[a collision-limit estimate on ωB97M(2)//PBE0-D3(BJ)] gas-phase reaction Ta(CF3)Cl4 → TaCl4 + CF3 (remark: not checked against measurements): log10 of an upper bound on the high-pressure rate constant in s⁻¹ (200 °C) = -3.8, log10 of an upper bound on the high-pressure rate constant in s⁻¹ (300 °C) = 0.2, log10 of an upper bound on the high-pressure rate constant in s⁻¹ (400 °C) = 2.9
[rev-vdW-DF2] *AlI2 + *NiCl2 → *AlClI2 + *NiCl on the mixed Al/Ni-terminated NiAl(110) surface (remark: this method puts whole depositions too far uphill; a pose with a barely broken bond is lower): reaction energy (each species adsorbed separately) = -0.13 eV
[DFT-HSE06] missing oxygen atom near the interface of o-Hf0.5Zr0.5O2(100) on a-SiO2, depth 5.7 Å into o-Hf0.5Zr0.5O2 measured from interface 2, 2 Hf + 1 Zr coordination (remark: one site in one model; this method missed its lab check): effective correlation energy U (charge -1) = -0.13 eV
[TASK on r2SCAN+rVV10 geometries] a shorted capacitor of wurtzite AlN (0001) between SrO-ended SrNbO3(001) electrodes, 8 cation planes thick, cubic perovskite SrNbO3 strained to fit the film, abrupt single-domain model (remark: not checked against measurements; the electrode is strained by up to 5.7%; an electrode reconstructed; sensitive to spin): out-of-plane electric field in the film (negative if it opposes the polarization) = -20.2 MV/cm
[scalar-relativistic PBE0] two-atom system of uncharged K and Cu in free space, lowest-energy state found, classical scattering from the repulsive branch, as a function of c.m. collision energy (remark: not checked against measurements): momentum-transfer cross section (at 100 eV) = 3.19 Å², momentum-transfer cross section (at 300 eV) = 1.88 Å², momentum-transfer cross section (at 1000 eV) = 1.00 Å², momentum-transfer cross section (at 3000 eV) = 0.491 Å²
[harmonic transition-state theory on RPBE//rev-vdW-DF2] SiHF3* -> SiF3* + H* on PtSi(011) with Si termination, in the b < a < c setting (remark: the reactant is unbound in this method, so this means little): log10 of the forward rate constant in s⁻¹ (200 °C) = 7.8, log10 of the forward rate constant in s⁻¹ (300 °C) = 8.5, log10 of the forward rate constant in s⁻¹ (400 °C) = 8.9
[rev-vdW-DF2] the reaction Ti(CH3CH(CH3)OH)(CH3CH(CH3)O)2(NH)* → Ti(CH3CH(CH3)O)2(NH)* + CH3CH(CH3)OH* on N/Ti-terminated TiN(100) (remark: this method puts whole depositions too far uphill): reaction energy (each species adsorbed separately) = 0.44 eV
[LAK on r2SCAN geometries] low-density amorphous structure of InGaZnO4 at 4.75 grams per cubic centimetre, O atom (bonded to 2 In and 1 Ga; 2.79 Å from the defect) at interstitial H (charge -1; as H on metal; nearest metals In at 1.8 Å, Ga at 3.0 Å, Ga at 3.0 Å, In at 3.0 Å and Zn at 3.1 Å) (remark: such values missed their lab check; a learned potential made the glass; usually not the lowest form at this charge): quadrupole coupling C_Q of ¹⁷O = -2.99 MHz